Simulation summary

crystal, symmetry, observed, method, remark, result
C4H4N8, P21/c, -, HSE06, -, calculated direct band gap 4.13 eV; calculated band gap with SOC 3.96 eV
F8O5Y6, C222, -, HSE06, -, calculated direct band gap 6.70 eV; calculated band gap with SOC 6.68 eV
C24H24O2S6, P-1, -, HSE06, -, calculated direct band gap 0.84 eV; calculated band gap with SOC 0.82 eV
Ac2N4W, C2/m, -, HSE06, -, calculated direct band gap 2.87 eV; calculated band gap with SOC 2.63 eV; calculated minimum direct band gap with spin-orbit coupling 2.84 eV
AtBr2K, R-3m, -, HSE06, -, calculated direct band gap 2.59 eV; calculated band gap with SOC 2.04 eV; calculated minimum direct band gap with spin-orbit coupling 2.16 eV
Rb2AgMg2F7, I4/mmm, -, HSE06, -, calculated direct band gap 5.62 eV; calculated band gap with SOC 5.29 eV; calculated minimum direct band gap with spin-orbit coupling 5.44 eV
Br3ClTh, C2/m, -, HSE06, -, calculated direct band gap 4.22 eV; calculated band gap with SOC 4.21 eV; calculated minimum direct band gap with spin-orbit coupling 4.21 eV
BaGeS3, P21/c, -, HSE06, -, calculated direct band gap 2.62 eV; calculated band gap with SOC 2.61 eV
Ag5F8K, P1, -, r²SCAN, -, calculated direct band gap 0.27 eV
Cl2La4OS4, Cmc2_1, -, HSE06, -, calculated direct band gap 3.91 eV; calculated band gap with SOC 3.87 eV
Cs2S2Te, Cmc2_1, -, HSE06, -, calculated direct band gap 2.10 eV; calculated band gap with SOC 2.06 eV; calculated minimum direct band gap with spin-orbit coupling 2.09 eV
Zn3(BO3)2, C2/c, -, HSE06, -, calculated direct band gap 4.98 eV; calculated band gap with SOC 4.79 eV
FrLiSO4, Pnma, -, r²SCAN, -, calculated direct band gap 5.71 eV; calculated band gap with SOC 5.72 eV; calculated minimum direct band gap with spin-orbit coupling 5.72 eV
Cd2As2PI, C2/c, -, r²SCAN+rVV10, -, calculated direct band gap 1.63 eV; calculated band gap with SOC 1.19 eV
AsCuF7, Imma, -, HSE06, -, calculated direct band gap 5.00 eV
Cl4OsTb4, C2/c, -, HSE06, 4f levels left out, calculated direct band gap 1.22 eV; calculated band gap with SOC 1.06 eV; calculated minimum direct band gap with spin-orbit coupling 1.12 eV
KSm(SO4)2·H2O, P2_1/c, -, HSE06, 4f levels left out, calculated direct band gap 7.53 eV
KSrYWO6, F-43m, -, r²SCAN, -, calculated direct band gap 3.03 eV; calculated band gap with SOC 2.91 eV
AgCuF6Ir, P4_2nm, -, HSE06, -, calculated direct band gap 1.28 eV
Ba5GaIr2O11, Pnma, -, r²SCAN, -, calculated direct band gap 0.23 eV
Ge4Lu6O17, P2/c, -, HSE06, -, calculated direct band gap 5.38 eV; calculated band gap with SOC 5.36 eV; calculated minimum direct band gap with spin-orbit coupling 5.36 eV
Al4BaEuO8, Imm2, -, HSE06, -, calculated direct band gap 2.27 eV
Ba2Cr2F11Rb, I4/mmm, -, HSE06, -, calculated direct band gap 5.96 eV
As2Br2Hg3, P-1, -, HSE06, -, calculated direct band gap 1.87 eV; calculated band gap with SOC 1.46 eV; calculated minimum direct band gap with spin-orbit coupling 1.89 eV
C14H10F6N2, P-1, -, HSE06, -, calculated direct band gap 4.08 eV; calculated band gap with SOC 4.08 eV
Sr4BiS2, Cmcm, -, HSE06, -, calculated direct band gap 0.72 eV; calculated band gap with SOC 0.59 eV
BaPaRb2Se4, P2/m, -, r²SCAN+rVV10, -, calculated direct band gap 0.90 eV; calculated band gap with SOC 0.73 eV
Na2Ni2S4Ti, C2/m, -, HSE06, -, calculated direct band gap 1.23 eV
LiPPb, R-3m, -, HSE06, -, calculated direct band gap 0.52 eV; calculated band gap with SOC 0.31 eV; calculated minimum direct band gap with spin-orbit coupling 0.31 eV
La3NbO7, Cmcm, La3NbO7 (phase not stated): band gap = 3.9 eV (powder), HSE06, -, calculated direct band gap 4.46 eV; calculated band gap with SOC 4.34 eV
C9H18N2O2, P-1, -, HSE06, -, calculated direct band gap 5.76 eV; calculated band gap with SOC 5.68 eV
MgNbIrZn, F-43m, -, HSE06, -, calculated direct band gap 1.64 eV; calculated band gap with SOC 1.24 eV; calculated minimum direct band gap with spin-orbit coupling 1.54 eV